Computed values

formula & symmetry & system & measured & method & surface energy per unit area [J m-2] \\
\hline
6H-zinc sulfide (21-30) & P6_3mc & terminated by a half-occupied layer of ZnS over ZnS & - & DFT-r2SCAN & 0.61 \\
cubic perovskite strontium metasilicate (2 1 1) & - & terminated by a half-occupied layer of O over SrSiO & - & DFT-r2SCAN & 0.52 \\
CaPtGe2 (0 1 0) & Cmcm & terminated by a half-occupied layer of Ca over Ge & - & DFT-r2SCAN & 1.00 \\
In2BiAs & I-42d & (001) surface, ending in half a plane of In over BiAs & - & r²SCAN+rVV10 & 0.63 \\
zinc tungstate (ZnWO4) & C2/c & (0 1 0) face, terminated by 2 O over Zn & - & r²SCAN+rVV10 & 0.23 \\
HoD3-type samarium trihydride (10-10) & - & terminated by H over SmH2 & - & DFT-r2SCAN & 1.09 \\
tin monoxide (SnO) & Pmn2_1 & (1 3 0) face, terminated by SnO over SnO & - & r²SCAN+rVV10 & 0.48 \\
Ca5GeSe6 (1 3 1) & C2/m & terminated by Ca5GeSe6 over Ca5GeSe6 & - & r²SCAN+rVV10 & 0.52 \\
Sr2Rh4PtB4 (0 0 1) & Fmmm & terminated by a half-occupied layer of Rh over Sr & - & DFT-r2SCAN & 2.08 \\
LaScGe (1 0 3) & I4/mmm & terminated by a half-occupied layer of Sc over Ge & - & DFT-r2SCAN & 1.21 \\
Ca4Ti3O10 & Pbca & (100) surface, ending in 3 O over 2 O & - & DFT-r2SCAN & 1.07 \\
CoRhAs (1 0 0) & Pnma & terminated by Rh over Co & - & DFT-r2SCAN & 1.49 \\
hafnium triselenide (HfSe3) & Cmcm & (1 3 0) face, terminated by Se over Se (out of HfSe), Hf (out of HfSe), Se and Se & - & r²SCAN+rVV10 & 0.36 \\
Sr5CaO6 (1 3 1) & C2/m & terminated by Sr5CaO6 over Sr5CaO6 & - & DFT-r2SCAN & 0.63 \\
TlZnPO4 & P21 & (100) surface, ending in Tl over O & - & DFT-r2SCAN & 0.46 \\
vanadium diarsenide (VAs2) & C2/m & (0 0 1) face, terminated by As over V & - & DFT-r2SCAN & 1.48 \\
Ca2WO5 (1 0 0) & C2 & terminated by O over Ca & - & DFT-r2SCAN & 1.00 \\
Li2TiF6 & P42/mnm & (001) surface, ending in LiF2 over TiF2 & - & DFT-r2SCAN & 0.31 \\
zinc-blende ZnSe (1 1 0) & F-43m & terminated by ZnSe over ZnSe & surface energy = 0.6 J/m² ((110) face, fracture energy, fracture experiments) & DFT-r2SCAN & 0.43 \\
NaCl-type barium oxide (2 1 0) & - & terminated by BaO over BaO & - & DFT-r2SCAN & 0.59 \\
CaPd2P2 (1 1 2) & I4/mmm & terminated by P over CaPd2 & - & DFT-r2SCAN & 0.85 \\
Bi3(TeO6)(BO3) & P6_3 & (10-10) face, terminated by 2 O over O & - & DFT-r2SCAN & 0.88 \\
CaCu2S2 (10-12) & P-3m1 & terminated by S over Cu & - & DFT-r2SCAN & 0.48 \\
LaMg2Ni9 (0001) & R-3m & terminated by a half-occupied layer of Ni over Mg & - & DFT-r2SCAN & 1.89 \\